{"formula": "Ru(0001) (clean surface)", "case": "Cl atom (in Cl4Mo; bonded to Mo, and to 2 Ru of the surface; one of 2 alike) of the adsorbed product of the step MoCl5 → MoCl4* + Cl*, coverage 0.99 × 10¹⁴ cm⁻²", "xc": "PBEsol ΔSCF on r2SCAN+rVV10 geometries", "remark": "its lab check passed, but had no case like this; the product may have lower forms", "Cl 2p3/2 binding energy (referenced to the Fermi level, calibrated to one measured line) [eV]": 199.11}